First-principles data

Q: What does optB86b-vdW give for V substituting for Ag in orthorhombic AgCNS (Pnnm) (1 in 8) (remark: doubtful: it includes the strain energy of another functional's geometry)?
A: The substitutional energy is 0.34 eV.

Q: What does LDA give for BaCaF4O3W (Cc, #9) (remark: doubtful)?
A: The m_h* (harmonic average over directions) is 5.629 m₀.

Task: estimate the vdW-DF result for GaN2Y(11-20) (P3m1, #156) (5.3-Å-thick slab).
Answer: ionisation energy 3.63 eV

Task: estimate the r²SCAN result for RuSn (Pm-3m, #221).
Answer: a-axis length 3.207 Å, density 11.07 g/cm3, average nearest-neighbour interatomic distance 2.777 Å and shortest nearest-neighbor distance 2.777 Å

Q: What does PBEsol0 give for Cu2ZnGeTe4 (I-4)?
A: The calculated occupied-unoccupied gap is 1.279 eV.

Task: estimate the r²SCAN+SOC result for As substituting for Ir in IrAl3 (P63/mmc) (25% As).
Answer: average DOS within approximately ±0.4 eV of the Fermi level 0.229 states/eV per atom

Q: What does GGA-PBEsol give for IrPd3(1 0 0) (I4/mmm, #139) (7.8-Å-thick slab)?
A: The surface energy γ is 2.16 J/m².

Task: estimate the r²SCAN+D3(BJ)-ATM result for O7P2Sr2 (C2/m, #12).
Answer: calculated E_g^dir 5.863 eV

Task: estimate the LDA result for O3Sr2Zn (C2/c, #15).
Answer: calculated E_g^dir 2.498 eV

Q: What does r²SCAN+D3(BJ) give for a neutral Sn vacancy in Cs2SnBrI3 (Immm) (35-atom cell) (remark: doubtful)?
A: The net magnetic moment of the simulation cell (spin only) is 0.500 Bohr magnetons and the highest spin magnetic moment among all atomic sites is 0.062 Bohr magnetons.

Q: What does HSE03 give for BaSSe2(1 0 0) (P-421m, #113) (3.5-Å-thick slab)?
A: The conduction band minimum below the vacuum level is 3.18 eV.

Q: What does optB86b-vdW give for palladium on the iridium site in IrO4Sc (P21/c, #14) (substitution level 1/8)?
A: The average DOS within approximately ±0.4 eV of the Fermi level is 0.574 states/eV per atom.

Q: What does GGA-PBEsol give for Al4AsCu2PSe4 (C222, #21) (remark: doubtful: it relaxed to a cell whose proportions differ from the given one's by over 8%)?
A: The formation energy per atom is -0.56 eV per atom.

Q: What does HSE give for Fr4NaLi3Te4 (I-42m)?
A: The mixing energy relative to FrNaTe and FrLiTe in the P4/nmm structure is 8.645 meV per atom.

Q: What does r²SCAN+rVV10 give for a neutral vacancy on the vanadium sublattice (site 3 of 4) in AlV15 (Pm-3m, #221) (supercell of 32 atoms)?
A: The average DOS within approximately ±0.4 eV of the Fermi level is 1.312 states/eV per atom.

Q: What does HSE give for neutral selenium on the sulfur site (site 3 of 3) in MoS3SeTa (P-3m1, #164) (supercell of 36 atoms)?
A: The average DOS within approximately ±0.4 eV of the Fermi level is 0.269 states/eV per atom.

Q: What does r²SCAN give for the (100) surface of CdHgOSe (Pca21) (13.4 Å film)?
A: The average nearest-neighbour interatomic distance is 2.282 Å, the extent of the slab's atomic coordinates along the surface normal is 12.12 Å and the shortest nearest-neighbor distance is 2.093 Å.

Task: estimate the PET-OMat-S (machine-learned potential) result for CaPPd (Amm2, #38).
Answer: atomic volume 20.4 Å^3/atom

Q: What does GGA-PBEsol give for Nd substituting for La in LaCoH6 (R-3m) (1 in 4)?
A: The net magnetic moment of the simulation cell (spin only) is 3 Bohr magnetons and the highest spin magnetic moment among all atomic sites is 2.944 Bohr magnetons.

Q: What does r²SCAN+D4 give for CuGaSe4Zn2 (R3m, #160)?
A: The average DOS within approximately ±0.4 eV of the Fermi level is 0.198 states/eV per atom.

Q: What does r²SCAN give for CdO3SnZn(0 1 0) (P21/m, #11) (6.6-Å-thick slab)?
A: The conduction band minimum below the vacuum level is 4.09 eV.

Task: estimate the HISS result for gallium on the boron site in BW2 (I4/mcm, #140) (substitution level 1/8).
Answer: average DOS within approximately ±0.4 eV of the Fermi level 0.379 states/eV per atom

Q: What does mBEEF give for Cu2S2SeSi(0 1 0) (Imm2, #44) (16.5-Å-thick slab)?
A: The calculated E_g^dir is 0.756 eV.

Q: What does MACE-MPA-0+D3(BJ) (machine-learned potential) give for an ultrathin sheet of I6InRu (C2, #5) (2L)?
A: The cleavage energy E_cl is 0.30 J/m².

Task: estimate the LDA result for palladium on the iridium site in A15 IrMo3 (substitution level 1/8).
Answer: average DOS within approximately ±0.4 eV of the Fermi level 1.090 states/eV per atom

Q: What does HSE give for bismuth on the tin site in Pd5Sn2 (C2/c, #15) (substitution level 1/8)?
A: The substitutional energy is 0.89 eV.

Task: estimate the OFR2 result for indium on the germanium site (site 7 of 9) in Ge9SiSn2 (P3m1, #156) (substitution level 1/36) (remark: doubtful: the moment doesn't fit the electron count, so bands are partly filled on this k-mesh).
Answer: calculated occupied-unoccupied gap 0.000 eV

Q: What does MS-PBEl give for AsGa3In2P4(0 1 0) (Cm, #8) (6.0-Å-thick slab)?
A: The calculated E_g^dir is 1.028 eV.

Task: estimate the SCAN result for LaYMn2Al6 (Fm-3m).
Answer: average DOS within approximately ±0.4 eV of the Fermi level 0.346 states/eV per atom

Q: What does rVV10 give for an ultrathin sheet of MgTe (R-3m, #166) (4L)?
A: The ionisation energy is 5.57 eV.

Task: estimate the Stillinger-Weber (force field) result for Se2TeZn3 (I-4m2, #119) (remark: without LO-TO splitting).
Answer: highest Γ-point phonon frequency 324 cm-1

Q: What does r²SCAN give for Cu2La3Zn(1 1 0) (P4/mmm, #123) (5.1-Å-thick slab) (remark: doubtful)?
A: The average DOS within approximately ±0.2 eV of the Fermi level is 1.196 states/eV per atom.